| crystal | symmetry | case | theory | remark | result |
|---|---|---|---|---|---|
| orthorhombic Au5CaGe2 | Immm | - | DFT (PBEsol) | - | atomic volume 19 Å3/atom |
| trigonal ordered Hf0.5Ti1.5Al | P-3m1 | tantalum atom occupying a hafnium lattice site, sublattice concentration 1/6 | N12 | doubtful: it includes the strain energy of another functional's geometry | energy of substitution 0.3 eV |
| orthorhombic Sn2Cu3Co3 | Pmmm | - | DFT (PBEsol) | - | DOS within ~0.4 eV of E_F 0.969 states/eV per atom; spin polarization near the Fermi level -38.53 %; largest on-site spin moment 0.852 μB |
| Cu4Co | - | (0001) film, parent-cubic {111} orientation, thickness of about 10 Å, with replacement of the outermost copper by iron | DFT (r2SCAN) | - | workfunction 4.9 eV |
| hexagonal MoN | P6_3/mmc | zirconium atom occupying a molybdenum lattice site (site 1 of 2), sublattice concentration 1/36 | r2SCAN+SOC | doubtful | energy of substitution -2.4 eV |
| triclinic Sn2Pb2S3Te | P-1 | neutral missing tin atom, pure-element reservoirs, 32-atom supercell | DFT (r2SCAN) | - | ΔE_f 0.6 eV |
| delafossite InAgO2 | R-3m | vanadium atom occupying a silver lattice site, sublattice concentration 1/13 | DFT (PBEsol) | doubtful: the moment doesn't fit the electron count, so bands are partly filled on this k-mesh | calculated energy of the lowest unoccupied state relative to the highest occupied state 0.000 eV |
| LiH2N | - | neutral missing hydrogen atom in a sheet, 48-atom supercell | DFT (r2SCAN) | - | net spin magnetisation per cell 1 μB |